Compound; Symmetry; Case; Theory; Remark; Result
KYF₄; R-3m; -; PBE; -; electron effective mass m* 0.56 m0
Mg₄SnGeSi₂N₈; P1; -2% uniaxial strain along [001]; PBEsol; -; V/N 11.6 Å³/atom
In4AlGa3N7P; Pm; -; PBE; -; V/N 14.6 Å³/atom
SnSO5; Pnma; -; SevenNet-0 (machine-learned potential); without LO-TO splitting; top zone-centre optical mode 1167 cm-1
SnGeO₄; P-42₁m; -; rigid-ion Morse (force field); -; V/N 10.6 Å³/atom
gray As; R-3m; +2.4% uniaxial strain along [1-100], other dimensions held; PBE+D4; -; "energy relative to the unstrained structure 6.036 meV/atom; uniaxial stress σ (positive in tension) 3.687 GPa"
Cd₃F₂Br₂Cl₂; Fmmm; +0.5% uniaxial strain along [001]; PBE; -; V/N 30.0 Å³/atom
Zn₃S₂Se; P3m1; P3m1 order with 17% unlike pairs; Stillinger-Weber (force field); -; V/N 20.8 Å³/atom
Sc₂AlN₃; P-3m1; at 3 GPa; WC; -; calculated E_g 0.29 eV
SnSi2; Imm2; +3.38% shear strain between [010] and [001]; PBE0@PBE; -; calculated E_g 1.40 eV
NaO3Cl; P21/m; -; PBEsol+D3; -; lowest optical phonon frequency at Γ (imaginary shown as negative) 52.50 cm-1
Mg₆CdZnSe₈; Cmmm; +1% biaxial strain in the (100) plane, other dimensions held; LDA; -; "average distance from each atom to its closest neighbor 2.695 Å; shortest Zn–neighbor distance in the first coordination shell 2.622 Å; longest Zn bond length in the first coordination shell 2.720 Å"